First-principles data

According to HISS, the (1 1 0) surface plane of LiNaSe2Zn (C2/m, No. 12) (11.4 Å slab) has an electron affinity of 2.80 eV.
According to DFT-PBEsol, a neutral scandium vacancy in ordered Sc0.4Al0.6N (Imm2, No. 44) (50-atom supercell) has a net spin magnetization integrated over the cell of 1 μB and a highest spin moment of any atom of 0.559 μB.
According to DFT-HSE06, the (1 0 0) surface plane of P2Pd8Sb (C2/m, No. 12) (7.1 Å slab) has a D(E) averaged from about 0.2 eV below to about 0.2 eV above E_F of 0.360 states/eV per atom.
According to DFT-HSE06, EuIrAl4Si2 (P4/mmm) has a D(E) averaged from about 0.4 eV below to about 0.4 eV above E_F of 0.202 states/eV per atom, a spin polarisation in the vicinity of the Fermi level of 6.31 % and a highest spin moment of any atom of 6.931 μB.
At the DFT-HSE06 level, CuGa2LiSe4 (I-42m, No. 121) shows a theoretical VBM–CBM gap of 1.63 eV.
According to MS1, Ge substituting for Al in LiAlSi2O6 (C222) (1 in 4) (remark: doubtful: it includes the strain energy of another functional's geometry) has a ΔE_sub of 6.31 eV.
At the GAM level, the (1 0 0) surface plane of Mo4TaTi2W2 (C2/m, No. 12) (19.1 Å slab) shows an E_vac − E_F of 4.04 eV.
According to DFT-HSE06, iodine incorporated on the tellurium sublattice in ordered CdS0.4Se0.4Te0.2 (Cm, No. 8) (1/4 substitution) (remark: doubtful) has a ΔE_sub of 0.82 eV.